Simulation summary

When Ac₄BiSb₃O₄ [No. 6] is calculated with r2SCAN+rVV10, the computed least direct gap is 0.09 eV.

When orthorhombic rubidium perchlorate is calculated with r2SCAN meta-GGA, the net magnetic moment is 0.00 μB/atom.

We ran DD-RSH-CAM on LiCaN [No. 62] and found that its computed excess of the least direct gap over the band gap by DD-RSH-CAM is 0.00 eV.

We ran DFT (PBEsol) on KYPt₂Sb₂ [No. 194] and found that its net magnetic moment is 0.00 μB/atom.